* rhombohedral Cs₃Rb₂CuSb₂ in R3̄m, +3% shear strain between [0001] and [11-20]: DFT-PBEsol static dielectric constant κ 14.8